Simulation summary

formula	method	remark	result
the reaction MoOCl4* → MoCl4* + O* on Mo(111)	harmonic transition-state theory on rev-vdW-DF2	this method missed its lab check on barriers; it probably has a faster way to split; only an estimate, as no saddle converged; a reactant or product has no intact minimum	log10 of the backward rate constant in s⁻¹ (300 °C, per site at unit coverages) 8.2
elementary step SiI3N(CH3)2* + * → SiI2N(CH3)2* + I* on C54-TiSi2(111) with Si termination	harmonic transition-state theory on RPBE//rev-vdW-DF2	-	log10 of the backward rate constant in s⁻¹ (300 °C, per site at unit coverages) 0.0; log10 of the reaction probability per collision from the gas (300 °C) -14.5
the reaction N2H4* + F* → NH2NH* + HF* on Ru(0001)	harmonic transition-state theory on RPBE//rev-vdW-DF2	a lower minimum than the products' lies just after the saddle	log10 of the backward rate constant in s⁻¹ (300 °C, per site at unit coverages) 10.4
SiClI_ads → SiCl_ads + I_ads on silicon-terminated tetragonal MoSi2(112)	harmonic transition-state theory on RPBE//rev-vdW-DF2	the surface itself rearranges	log10 of the backward rate constant in s⁻¹ (300 °C, per site at unit coverages) 7.8